With PET-MAD-S 1.6 (machine-learned potential), we obtain for PtReS2Te2 (space group Imm2) an energy of formation of -0.35 eV/atom. Calculations on AlCoRhTi (space group P4mm) with PBE (remark: doubtful: it includes the strain energy of another functional's geometry) yield an energy of formation of -0.71 eV/atom. Calculations on NbTa3C4 (space group P4/mmm) with PET-MAD-S 1.6 (machine-learned potential) yield an energy of formation of -0.72 eV/atom. Calculations on InAlSc3N5 (space group Cm) with PET-MAD-S 1.6 (machine-learned potential) yield an energy of formation of -1.55 eV/atom. With PBE, we obtain for AgCuSn (space group I4/mmm) an energy of formation of 0.04 eV/atom. Calculations on AgIr3 (space group Pm-3m) with MACE-MPA-0 (machine-learned potential) yield an energy of formation of 0.48 eV/atom. Calculations on Sn2In2Au (space group Fmm2) with PBE (remark: doubtful: it includes the strain energy of another functional's geometry) yield an energy of formation of 0.02 eV/atom. Calculations on PtZrSi2 (space group Pmn21) with PET-MAD-S 1.6 (machine-learned potential) yield an energy of formation of -0.76 eV/atom. Calculations on a sheet of Sn2SSe3 (space group Pc) (1L nanosheet) with optB88-vdW (remark: doubtful: it includes the strain energy of another functional's geometry) yield an energy of formation of -0.29 eV/atom. With revTPSS, we obtain for thortveitite-type Mg2As2O7 (space group C2/m) (remark: doubtful: it includes the strain energy of another functional's geometry) an energy of formation of -1.85 eV/atom. Calculations on MnP-type vanadium arsenide (space group Pnma) with PET-OMAD-S (machine-learned potential) yield an energy of formation of -0.55 eV/atom. With PET-OMAD-S (machine-learned potential), we obtain for LuAgMgB6 (space group Amm2) an energy of formation of -0.08 eV/atom. Calculations on a sheet of W3NbTe2S2Se4 with PBEsol yield an energy of formation of -0.59 eV/atom. Calculations on Al4PN3 (space group P-43m) with PBE (remark: doubtful: it includes the strain energy of another functional's geometry) yield an energy of formation of -0.93 eV/atom. With PET-OMat-S (machine-learned potential), we obtain for TaW (space group Cmmm) an energy of formation of -0.06 eV/atom. Calculations on GaIn2Se4 (space group P3m1) with PBE+D3(BJ) yield an energy of formation of -0.44 eV/atom.